Simulation summary

At the r2SCAN level, iridium silicide (Ir3Si) (#140) shows a bulk elastic modulus of 321 GPa. At the r2SCAN level, lithium niobium gallium oxide (Li2Nb3Ga7O2) (#51) shows a bulk elastic modulus of 124 GPa. At the r2SCAN level, rhenium iridium silicide (ReIrSi2) (#4) shows a bulk elastic modulus of 206 GPa. According to r2SCAN, CsZr10O4N8 (#11) has a bulk elastic modulus of 133 GPa.